Computed values

With DFT (r2SCAN), we obtain for a (010) slab of ScZr2P in Cmcm, orthorhombic (10.4 Å thick) an average nearest-neighbour interatomic distance of 2.702 angstrom, a film thickness (nucleus to nucleus) of 9.170 angstrom and a min. internuclear distance of 2.679 angstrom.
Calculations on a (010) slab of In2AlNP2 in Imm2, orthorhombic (5.9 Å thick) with HISS yield an EA of 4.24 eV.